- Al2AsSb [R3m]: r2SCAN length of lattice vector a 4.192 angstrom, unit-cell parameter c 20.60 angstrom
- Al2SSe [#186]: PBE+D3(BJ) length of lattice vector a 3.636 angstrom, unit-cell parameter c 16.02 angstrom, D_calc 2.987 g/cc, average nearest-neighbor distance ⟨dNN⟩ 2.382 angstrom, mean spacing of neighbouring layers 8.011 angstrom
- Ni2Pd [#139], point defect Au(Ni), substitution level 1/18: PBE length of lattice vector a 2.673 angstrom, unit-cell parameter c 10.71 angstrom, avg. dopant–NN distance (12 neighbors) 2.668 angstrom, per-atom volume change ΔV/V0 2.170 %
- CoNiAl2 [P4/mmm]: PBE length of lattice vector a 4.057 angstrom, unit-cell parameter c 2.895 angstrom